We ran LAK ΔSCF on r2SCAN geometries on a-InGaZnO4 (no defects, quench #5) (remark: such values missed their lab check; a learned potential made the glass) and found that its shift in mean XPS binding energy difference (O 1s − In 3d), referenced to crystalline In2O3 is 0.12 eV, its change in the average O 1s − Ga 2p binding energy difference relative to crystalline β-Ga2O3 is -0.18 eV and its shift in mean XPS binding energy difference (O 1s − Zn 2p), referenced to crystalline ZnO is -0.31 eV.